## ZnN2H4Te [P21]
r2SCAN+rVV10 results
zinc 3d occupation number per atom: 10
normalized first moment of the occupied Zn 3d projected density of states about the VBM: -6.60 eV
nitrogen 2p occupation number per atom: 3.9
normalized first moment of the occupied N 2p projected density of states about the VBM: -6.65 eV
hydrogen 1s occupation number per atom: 0.5
normalized first moment of the occupied H 1s projected density of states about the VBM: -8.02 eV

## NbFeCo [Imma]
r2SCAN results
niobium 4d occupation number per atom: 4.4
niobium 4d band centre (filled states only, Fermi level at zero): -2.16 eV
iron 3d occupation number per atom: 6.7
iron 3d band centre (filled states only, Fermi level at zero): -2.91 eV
cobalt 3d occupation number per atom: 7.7
cobalt 3d band centre (filled states only, Fermi level at zero): -2.73 eV